First-principles data

We ran MS1 on the (100) facet of tetragonal Mo1 Ti4 (space group I4/m) (3.6 Å thin film) and found that its work function φ is 3.58 eV. When chlorine on the nitrogen site (Cl_{N}) in Th3P4-type hafnium(IV) nitride (substitution level 1/16) is calculated with LAK, the calculated largest eigenvalue gap in the neighborhood of the Fermi level is 1.837 eV and the calculated electronic gap between occupied and empty levels is 0.000 eV. In the lab, undoped Hf3N4 (cubic (c-Hf3N4), I-43d) shows a band gap of 1.8 eV. We ran PBEsol+D3(BJ) on the (100) facet of tetragonal As1 F5 O1 Rb2 (space group I4mm) (11.8 Å thin film) and found that its conduction band minimum below the vacuum level is 2.44 eV. We ran BEEF-vdW on orthorhombic Al3 Cd4 Ga1 Y4 (space group Imm2) (remark: doubtful: it includes the strain energy of another functional's geometry) and found that its mixing energy relative to YCdAl and YCdGa in the P63/mmc structure is -0.336 meV/atom. We ran DFT (r2SCAN) on the (110) facet of cubic Ga1 Ir1 Ti1 Zn1 (space group F-43m) (6.5 Å thin film) and found that its nearest-neighbor distance averaged over all atoms is 2.538 Å, its slab thickness between the outermost nuclei is 5.242 Å and its closest atom–atom distance is 2.484 Å. We ran DD-r2SCANH on molybdenum on the magnesium site (Mo_{Mg}) in tetragonal magnesium acetylide (space group P42/mnm) (substitution level 1/16) and found that its calculated electronic gap between occupied and empty levels is 2.580 eV, its total magnetization of the cell is 2 Bohr magnetons and its maximum spin magnetic moment on a single atom is 1.285 Bohr magnetons. We ran PBE0-1/3 on neutral antimony on the indium site (Sb_{In}) (site 4 of 5) in triclinic In5 Sb3 Sn1 Te1 (space group P1) (calculated in a cell of 30 atoms) and found that its calculated largest eigenvalue gap in the neighborhood of the Fermi level is 1.331 eV and its calculated electronic gap between occupied and empty levels is 1.331 eV. When the (110) facet of monoclinic Al1 Sb2 Ti8 (space group C2/m) (11.8 Å thin film) is calculated with hybrid DFT (HSE06), the work function φ is 3.64 eV. When the neutral phosphorus vacancy (V_{P}) (site 3 of 6) in monoclinic Al1 Ga2 P3 (space group Cm) (calculated in a cell of 36 atoms) is calculated with MS1 (remark: doubtful), the total magnetization of the cell is 0.222 Bohr magnetons and the maximum spin magnetic moment on a single atom is 0.024 Bohr magnetons. When the (11-20) facet of hexagonal La2 Pt1 Se1 (space group P63/mmc) (10.3 Å thin film) is calculated with PET-OMAD-S (machine-learned potential), the surface energy per unit area is 0.80 J m-2. We ran hybrid DFT (HSE06) on trigonal I1 La1 Ni1 O6 (space group P312) and found that its E_f is -1.59 eV/atom. We ran HISS on the (11-20) surface of ZnMoN2 (space group P63/mmc) (4.3 Å film) (remark: doubtful: it includes the strain energy of another functional's geometry) and found that its surface energy per unit area is 2.71 J m-2. When the neutral ruthenium vacancy (V_{Ru}) in cubic Fe1 Ru2 Ta1 (space group Fm-3m) (calculated in a cell of 32 atoms) is calculated with DFT (r2SCAN) (remark: doubtful: two programs disagree under PBEsol), the mean density of states in a window of roughly ±0.4 eV centred on EF is 0.442 states/eV per atom. When the (11-20) surface of SrPtZn (space group P-6m2) (6.5 Å film) is calculated with DFT-PBEsol, the surface energy per unit area is 0.99 J m-2. When Si substituting for As (site 2 of 6) in In7PAs6 (space group P1) (1 in 12) is calculated with LAK (remark: doubtful: it includes the strain energy of another functional's geometry), the substitution energy is 1.92 eV. When sodium on the calcium site (Na_{Ca}) in orthorhombic potassium calcium chloride (space group Cmcm) (substitution level 1/6) is calculated with DFT (r2SCAN), the total magnetization of the cell is 0.999 Bohr magnetons and the maximum spin magnetic moment on a single atom is 0.159 Bohr magnetons.